Q: What does HSE06, with the vacuum from r2SCAN+rVV10 give for Li2P2S6(110) surface (space group C2/m)?
A: The ionization energy of the lowest-energy surface (HSE06) is 6.91 eV and the HSE06 electron affinity is 4.06 eV.

Q: What does BEEF-vdW against the same mixture give for Ag2SbTeO7 (space group Imma) (compare: mixture)?
A: The E(compound) − E(competing-phase mixture) in BEEF-vdW is 70 meV/atom.

Q: What does r²SCAN give for ScNbO4 (space group I41/a)?
A: The V/N is 12 Å³ per atom.

Task: estimate the r²SCAN result for TaCo2Ni (space group P4/mmm).
Answer: ρ 12.54 g cm⁻³, formation energy ΔEcp relative to the most competing phases 12 meV/atom, cohesion energy 5.69 eV atom⁻¹ and Fermi-level density of states 0.26 per eV per atom